Calculated properties

When amorphous Ge21Ga18Te61 is calculated with r²SCAN+rVV10 (remark: a learned potential made the glass), the gravimetric density is 5.323 g/cm^3, the Young modulus is 24.1 GPa, the average coordination number Z is 2.98, the average bond length d$_{avg}$ is 2.679 angstrom and the energy of formation ΔE$_{f}$ is -0.101 eV/atom.

When amorphous Sn-Si-Ga-O (cation ratio Sn:Si:Ga = 70:21:9) is calculated with DFT (r2SCAN) (remark: a learned potential made the glass), the static relative permittivity is 11.5.

When amorphous Ti60Ga40 oxide is calculated with r²SCAN+rVV10 (remark: a learned potential made the glass), the gravimetric density is 4.408 g/cm^3, the Young modulus is 120 GPa, the ⟨CN_cation⟩ is 5.27, the average bond length d$_{avg}$ is 1.926 angstrom and the energy of formation ΔE$_{f}$ is -2.82 eV/atom.

We ran DFT (r2SCAN) on amorphous Hf-La-Si-O (cation ratio Hf:La:Si = 57:32:11) (remark: a learned potential made the glass) and found that its static relative permittivity is 17.7.

When amorphous Ge-Te-Se-Sb (29 at.% Te, 21 at.% Se and 6 at.% Sb, balance Ge) is calculated with r²SCAN with HSE06's shift (remark: a learned potential made the glass; this method failed a lab check: Tauc gap, between like materials), the computed band gap energy by the Tauc method is 0.583 eV.

When amorphous Sn80Ge20 oxide is calculated with r²SCAN with HSE06's shift (remark: a learned potential made the glass), the optical constant n at 633 nm is 2.042.

We ran r²SCAN with HSE06's shift on amorphous Hf65Al27Si8 oxide (remark: a learned potential made the glass) and found that its computed band gap energy by the Tauc method is 5.61 eV and its optical constant n at 633 nm is 1.951.

When amorphous Hf-Zr-La-O (cation ratio Hf:Zr:La = 52:39:9) is calculated with r²SCAN with HSE06's shift (remark: a learned potential made the glass), the computed band gap energy by the Tauc method is 5.18 eV and the optical constant n at 633 nm is 2.130.